{"compound": "wurtzite AlN with Mg on 25% of the cation sites and Zr on 25% of the cation sites", "system": "stress-free, one quasi-random Al24Mg12Zr12N48 cell", "method": "r2SCAN+rVV10", "remark": "this method missed its lab check", "high-frequency dielectric constant perpendicular to the c axis": 5.22, "electronic dielectric constant along [0001]": 5.47}